Computed values

Oxygen trapped by the tantalum vacancy in TaN (tantalum nitride) (P6̄m2) (O next to 2 Ta and 4 N, including the vacancy's formation, O taken from H2O with release of H2, removed Ta referred to the pure element) was studied in DFT-r2SCAN (remark: not checked against measurements), where its solution energy E_sol excluding zero-point energy equals 5.17 eV and its solution energy E_sol including zero-point energy equals 4.98 eV. Within PBEsol on r2SCAN geometries, the La_Rh defect in Rh (Fm3̄m) (remark: not checked against measurements) is found to have a dissolution energy of La, referenced to bulk La of 0.71 eV. Hydrogen trapped by the nitrogen vacancy in MoN (molybdenum nitride) (Pnma) (H next to 6 Mo, including the vacancy's formation, H taken from H2 gas, removed N referred to the pure element) was studied in RPBE on rescaled r2SCAN geometries (remark: not checked against measurements; the defect's cell may have distorted, which slightly raises its energy), where its solution energy E_sol excluding zero-point energy equals 1.30 eV and its impurity solution energy after r2SCAN zero-point correction equals 1.30 eV. Within DFT-r2SCAN, an B atom inserted into amorphous Ta₄N₅ (relaxed from the largest voids, mean over sites) (remark: not checked against measurements; a learned potential made the glass; the glass settled further at some sites) is found to have an E_sol (ref. bulk B) of 0.34 eV.